PtSn4 in Ccce, Pd-for-Pt substitution, 25% Pd substitution | DFT (PBEsol) | D(E) averaged from about 0.4 eV below to about 0.4 eV above E_F: 0.391 states/eV per atom
HfSiTe, I-for-Te substitution in a sheet, at an equibiaxial in-plane strain of +0.5%, 1 of every 8 replaced | DFT (PBEsol) (remark: doubtful) | D(E) averaged from about 0.4 eV below to about 0.4 eV above E_F: 0.283 states/eV per atom
TiZrCN in R3m, Sn-for-Ti substitution, 25% Sn substitution | DFT (LDA) | D(E) averaged from about 0.4 eV below to about 0.4 eV above E_F: 0.301 states/eV per atom
Zr2As3Se in P4mm, neutral As-on-Se antisite, 24-atom cell | DFT (PBE) | D(E) averaged from about 0.4 eV below to about 0.4 eV above E_F: 0.252 states/eV per atom